First-principles data

KLaSn2O6 (C2/m) by r²SCAN -> mean bond length between the Sn site and its 5 nearest neighbours 2.036 Å
monoclinic Sr2ZnCd3Sn2Si2 (C2) by r²SCAN -> mean bond length between the Sn site and its 5 nearest neighbours 2.819 Å